DFT results

- InGaZnO4 in the amorphous state, O atom (neighbours Zn at 2.02 Å (which has 3 O), Zn at 2.03 Å (4 O), In at 2.16 Å (6 O), In at 2.17 Å (6 O); 2.52 Å from the defect) at an O vacancy (charge 0; the missing O was bonded to 1 Ga and 2 Zn; nearest metals Ga at 1.5 Å, Zn at 1.5 Å, Zn at 2.2 Å, Ga at 3.2 Å and Ga at 3.6 Å): r2SCAN with a full core hole (remark: such values missed their lab check; a learned potential made the glass) ΔE_onset (O K-edge XAS, relative to the same atom without the defect) 0.08 eV, shift in the center of gravity of the O K-edge absorption relative to the same atom without the defect -0.22 eV
- In-Ga-Zn oxide (amorphous, 3:1:1 metal atomic ratio), O atom (neighbours Zn at 1.95 Å (which has 4 O), Zn at 1.96 Å (4 O), Zn at 2.05 Å (4 O), In at 2.23 Å (6 O); 2.9 Å from the defect) at an O vacancy (charge +2; the missing O was bonded to 2 In and 2 Zn; nearest metals In at 2.0 Å, Zn at 2.3 Å, Zn at 2.3 Å, In at 3.0 Å and Zn at 3.4 Å): r2SCAN with half a core hole (remark: such values missed their lab check; a learned potential made the glass; includes a lasting rearrangement of the glass) ΔE_onset (O K-edge XAS, relative to the same atom without the defect) 0.32 eV, shift in the center of gravity of the O K-edge absorption relative to the same atom without the defect 0.12 eV
- In-Ga-Zn oxide (amorphous, 1:3:2 metal atomic ratio), O atom (neighbours Ga at 1.91 Å (which has 5 O), Zn at 1.94 Å (4 O), Zn at 2.07 Å (4 O), Zn at 2.22 Å (4 O); 3.93 Å from the defect) at an O vacancy (charge 0; the missing O was bonded to 3 In and 1 Ga; nearest metals Ga at 1.7 Å, In at 2.2 Å, In at 2.5 Å, In at 2.6 Å and Zn at 3.1 Å): LAK with a full core hole on r2SCAN geometries (remark: such values missed their lab check; a learned potential made the glass) ΔE_onset (O K-edge XAS, relative to the same atom without the defect) 0.17 eV, shift in the center of gravity of the O K-edge absorption relative to the same atom without the defect -0.17 eV
- indium gallium oxide (amorphous, 3 In per 1 Ga), O atom (of a hydroxyl; neighbours In at 2.13 Å (which has 6 O), In at 2.27 Å (6 O), In at 2.30 Å (6 O); H at 1.003 Å; 1.0 Å from the defect) at interstitial H (charge +1; as a hydroxyl; nearest metals In at 2.5 Å, In at 2.7 Å, In at 2.7 Å, In at 2.9 Å and In at 3.0 Å): r2SCAN with a full core hole (remark: such values missed their lab check; a learned potential made the glass; includes a lasting rearrangement of the glass) ΔE_onset (O K-edge XAS, relative to the same atom without the defect) 2.07 eV, shift in the center of gravity of the O K-edge absorption relative to the same atom without the defect 1.16 eV